vdW-DF3-opt2 predicts that a substitutional N impurity at the Ge site (NGe) (site 1 of 6) in SnGe3Si (space group Cm) (1 out of 18) (remark: doubtful: it includes the strain energy of another functional's geometry) has a substitution energy of 1.08 eV.

LDA gives Pb8Te (space group I4/mmm) a density of states within about 0.2 eV of the Fermi level of 0.590 states/eV per atom.

r2SCAN gives a substitutional P impurity at the As site (PAs) in Sc4AsTe3 (space group Cmmm) (1 out of 4) a lattice constant a of 8.255 Å, a lattice constant b of 11.59 Å, a lattice constant c of 4.049 Å, a mean distance from the doped site to its 6 nearest neighbours of 2.592 Å and a change in volume per atom of -0.468 %.

HSE06 predicts that a neutral As vacancy (site 2 of 3) in La8As5S3 (space group R-3m) (32-atom cell, from the pure elements) (remark: doubtful: it includes the strain energy of another functional's geometry) has a formation energy of 4.14 eV.